MgCdPt2O6 [R3], on the lattice of MgZnPt2O6 / HSE06 hybrid DFT / calculated smallest direct gap: 2.636 eV
In2AlGaAs2Sb2 [Pm], +1.5% biaxial strain in the (001) plane / r²SCAN+D4 (remark: doubtful: the gap is so narrow that the bands may be crossed or inverted) / calculated band gap: 0.14 eV
PbTi2O5 [Pmmn], at 4.5 GPa / r2SCAN meta-GGA / lowest optical phonon at the zone centre (negative if imaginary): 32.35 cm⁻¹ / mean electronic relative permittivity: 5.815 / long-wavelength refractive index (mean over directions): 2.411
wurtzite cadmium monosulfide, -1.5% uniaxial strain along [1-100] / optB86b-vdW / energy relative to the unstrained cell: 0.859 meV/atom / uniaxial stress, positive in tension: -0.634 GPa
Zr3MoRu2 [P4/mmm] / HSE06 hybrid DFT / density of states within about 0.2 eV of the Fermi level: 0.538 states/eV per atom / shear modulus (Hill average): 76.13 GPa / Young's modulus (Hill average): 201.0 GPa / elastic constant C11: 314.6 GPa / elastic constant C12: 147.2 GPa / elastic constant C13: 103.1 GPa
ordered MgBr0.5I1.5 [Pm], +1.5% uniaxial strain along [010] / HSE06+D3 (remark: without LO-TO splitting) / highest zone-center phonon: 272 cm-1
CdHg2ZnTe4 [Amm2] / BEEF-vdW / shear modulus (Hill average): 12.76 GPa / Young's modulus (Hill average): 33.80 GPa / highest zone-centre vibration of the computed cell: 142.2 cm⁻¹ / energy of mixing from Cd3ZnTe4 and Hg3ZnTe4 in the Amm2 structure: 1.169 meV/atom / Poisson's ratio (Hill average): 0.324 / longitudinal speed of sound in a polycrystal: 2.792 km/s
TiSnSe4 [C2/m], -1.2% biaxial strain in the (100) plane / PBEsol+DMFT / calculated band gap: 0.00 eV